{"compound": "Cu2ZnGeTe4", "space_group": "I-4", "system": "Ca substituting for Cu (site 2 of 2), 1 in 8", "method": "r²SCAN", "a [Å]": 6.146, "unit cell dimension c [Å]": 12.05, "average distance from the dopant site to its 4 nearest neighbors [Å]": 2.981, "atomic volume change ΔΩ/Ω_0 [%]": 4.621}
{"compound": "CeCoSi2", "space_group": "Cmcm", "system": "Ga(Si) defect (3-fold site), 1 out of 16", "method": "r²SCAN", "a [Å]": 4.055, "b [Å]": 16.42, "unit cell dimension c [Å]": 4.016, "average distance from the dopant site to its 3 nearest neighbors [Å]": 2.420, "atomic volume change ΔΩ/Ω_0 [%]": 0.658}
{"compound": "TiMo2", "space_group": "P-3m1", "method": "r²SCAN", "a [Å]": 4.406, "unit cell dimension c [Å]": 2.803, "crystallographic density D_x [g/cm³]": 8.447, "mean nearest-neighbour distance [Å]": 2.693, "min. internuclear distance [Å]": 2.675}
{"compound": "L21 MnCo2Sn", "system": "Cr(Mn) defect, 1 out of 8", "method": "PBEsol", "a [Å]": 5.901, "average distance from the dopant site to its 8 nearest neighbors [Å]": 2.551, "atomic volume change ΔΩ/Ω_0 [%]": 0.052}
{"compound": "In12GaSn3", "space_group": "P4/mmm", "method": "r²SCAN", "a [Å]": 4.879, "unit cell dimension c [Å]": 17.45}
{"compound": "linzhiite (iron disilicide)", "system": "Cu(Fe) defect, 1 out of 8", "method": "r²SCAN", "a [Å]": 2.714, "unit cell dimension c [Å]": 5.093, "average distance from the dopant site to its 8 nearest neighbors [Å]": 2.416, "atomic volume change ΔΩ/Ω_0 [%]": 2.241}
{"compound": "Ca2Pd3Sb4", "space_group": "I4/mmm", "method": "r²SCAN", "a [Å]": 4.515, "unit cell dimension c [Å]": 41.57}
{"compound": "Hf3AlN", "space_group": "Cmcm", "system": "As substituting for Al, 1 in 6", "method": "r²SCAN", "a [Å]": 3.315, "b [Å]": 11.34, "unit cell dimension c [Å]": 8.766, "average distance from the dopant site to its 8 nearest neighbors [Å]": 2.819, "atomic volume change ΔΩ/Ω_0 [%]": -0.844}
{"compound": "Ti5NbAl6", "space_group": "Immm", "system": "Si substituting for Al (next to 4 Al, 2 Nb and 6 Ti), 1 in 18", "method": "r²SCAN", "a [Å]": 3.967, "b [Å]": 8.124, "unit cell dimension c [Å]": 11.93, "average distance from the dopant site to its 12 nearest neighbors [Å]": 2.799, "atomic volume change ΔΩ/Ω_0 [%]": -0.715}
{"compound": "LaAuGe", "space_group": "P-6m2", "method": "r²SCAN", "a [Å]": 4.437, "unit cell dimension c [Å]": 4.246, "crystallographic density D_x [g/cm³]": 9.368, "mean nearest-neighbour distance [Å]": 2.817, "min. internuclear distance [Å]": 2.562}
{"compound": "CaYS2", "space_group": "P63/mmc", "system": "Zr(Ca) defect, 1 out of 8", "method": "r²SCAN", "a [Å]": 3.892, "unit cell dimension c [Å]": 13.24, "average distance from the dopant site to its 6 nearest neighbors [Å]": 2.758, "atomic volume change ΔΩ/Ω_0 [%]": -1.672}
{"compound": "Y2AuZn7", "space_group": "P-4m2", "method": "r²SCAN", "a [Å]": 4.031, "unit cell dimension c [Å]": 11.06}
{"compound": "Zn2SiO4", "space_group": "I-42d", "system": "Ge substituting for Zn, 1 in 8", "method": "r²SCAN", "a [Å]": 7.122, "unit cell dimension c [Å]": 6.408, "average distance from the dopant site to its 4 nearest neighbors [Å]": 2.152, "atomic volume change ΔΩ/Ω_0 [%]": 2.602}
{"compound": "Ni5Ga4Al", "space_group": "P4/mmm", "method": "r²SCAN", "a [Å]": 2.893, "unit cell dimension c [Å]": 14.20, "crystallographic density D_x [g/cm³]": 8.378, "mean nearest-neighbour distance [Å]": 2.488, "min. internuclear distance [Å]": 2.484}
{"compound": "V9Se8", "space_group": "P1", "system": "Cl(Se) defect (site 2 of 8), 1 out of 16", "method": "r²SCAN", "a [Å]": 6.679, "b [Å]": 6.793, "unit cell dimension c [Å]": 6.760, "average distance from the dopant site to its 6 nearest neighbors [Å]": 2.554, "atomic volume change ΔΩ/Ω_0 [%]": -0.300}
{"compound": "Ta4AlSi", "space_group": "I422", "method": "r²SCAN", "a [Å]": 6.255, "unit cell dimension c [Å]": 5.064}
{"compound": "ZnAlAsSe", "space_group": "R3m", "system": "P substituting for Se, 1 in 7", "method": "r²SCAN", "a [Å]": 3.990, "unit cell dimension c [Å]": 19.66, "average distance from the dopant site to its 4 nearest neighbors [Å]": 2.314, "atomic volume change ΔΩ/Ω_0 [%]": -0.811}
{"compound": "BaHfP2O8", "space_group": "C2/m", "method": "r²SCAN", "a [Å]": 8.549, "b [Å]": 5.313, "unit cell dimension c [Å]": 7.890}
{"compound": "Co5Ni6Cu", "space_group": "Cmmm", "system": "Fe substituting for Co (site 2 of 3), 1 in 15", "method": "r²SCAN", "a [Å]": 3.509, "b [Å]": 10.31, "unit cell dimension c [Å]": 7.114, "average distance from the dopant site to its 12 nearest neighbors [Å]": 2.478, "atomic volume change ΔΩ/Ω_0 [%]": 0.319}
{"compound": "Ba2Sr3InGa5", "space_group": "P-6m2", "system": "Y(Sr) defect (14-fold site), 1 out of 12", "method": "r²SCAN", "a [Å]": 5.867, "unit cell dimension c [Å]": 10.73, "average distance from the dopant site to its 14 nearest neighbors [Å]": 3.417, "atomic volume change ΔΩ/Ω_0 [%]": -1.377}
{"compound": "MgHgS2", "space_group": "Pmc21", "method": "r²SCAN", "a [Å]": 4.116, "b [Å]": 7.054, "unit cell dimension c [Å]": 6.689}
{"compound": "Sc2Ir", "space_group": "Fd-3m", "system": "Ti substituting for Sc (6-fold site), 1 in 16", "method": "r²SCAN", "a [Å]": 12.23, "average distance from the dopant site to its 6 nearest neighbors [Å]": 2.619, "atomic volume change ΔΩ/Ω_0 [%]": -1.115}
{"compound": "chalcopyrite cadmium tin phosphide", "system": "As(P) defect, 1 out of 16", "method": "r²SCAN", "a [Å]": 5.950, "unit cell dimension c [Å]": 11.61, "average distance from the dopant site to its 4 nearest neighbors [Å]": 2.622, "atomic volume change ΔΩ/Ω_0 [%]": 0.663}
{"compound": "Ge9Si5", "space_group": "Imm2", "method": "PBEsol", "a [Å]": 3.955, "b [Å]": 3.957, "unit cell dimension c [Å]": 39.11}
{"compound": "Sc8S", "space_group": "P-62m", "method": "r²SCAN", "a [Å]": 8.227, "unit cell dimension c [Å]": 3.500, "crystallographic density D_x [g/cm³]": 3.171, "mean nearest-neighbour distance [Å]": 2.901, "mean S–neighbor distance (6 nearest neighbors) [Å]": 2.700}
{"compound": "Nb3W3Mo", "space_group": "Cm", "system": "Bi substituting for W (site 1 of 3), 1 in 12", "method": "r²SCAN", "a [Å]": 4.568, "b [Å]": 3.235, "unit cell dimension c [Å]": 16.16, "average distance from the dopant site to its 14 nearest neighbors [Å]": 3.006, "atomic volume change ΔΩ/Ω_0 [%]": 1.611}
{"compound": "LiHg2TlS4", "space_group": "I-42m", "method": "r²SCAN", "a [Å]": 5.845, "unit cell dimension c [Å]": 11.66}
{"compound": "Ba3In2Ge4", "space_group": "C2/m", "system": "Ga substituting for Ge (next to 3 In), 1 in 12", "method": "r²SCAN", "a [Å]": 13.27, "b [Å]": 4.490, "unit cell dimension c [Å]": 9.478, "average distance from the dopant site to its 3 nearest neighbors [Å]": 2.755, "atomic volume change ΔΩ/Ω_0 [%]": 0.089}
{"compound": "Cd2Zn3Se5", "space_group": "I-4m2", "system": "Cu(Zn) defect (site 1 of 2), 1 out of 9", "method": "r²SCAN", "a [Å]": 4.121, "unit cell dimension c [Å]": 29.28, "average distance from the dopant site to its 4 nearest neighbors [Å]": 2.421, "atomic volume change ΔΩ/Ω_0 [%]": -0.712}
{"compound": "rhombohedral lanthanum gallate", "system": "P(O) defect, x_P = 4.17%", "method": "r²SCAN", "a [Å]": 5.607, "unit cell dimension c [Å]": 13.43, "average distance from the dopant site to its 2 nearest neighbors [Å]": 2.227, "atomic volume change ΔΩ/Ω_0 [%]": 3.861}
{"compound": "Co2AgCu2", "space_group": "R3m", "system": "Li(Cu) defect (next to 6 Co and 6 Cu), 1 out of 14", "method": "r²SCAN", "a [Å]": 2.591, "unit cell dimension c [Å]": 32.68, "average distance from the dopant site to its 12 nearest neighbors [Å]": 2.591, "atomic volume change ΔΩ/Ω_0 [%]": 0.288}
{"compound": "FeCo3PtNi3", "space_group": "R-3m", "system": "Al substituting for Fe, 1 in 4", "method": "r²SCAN", "a [Å]": 5.055, "unit cell dimension c [Å]": 12.50, "average distance from the dopant site to its 12 nearest neighbors [Å]": 2.557, "atomic volume change ΔΩ/Ω_0 [%]": 0.171}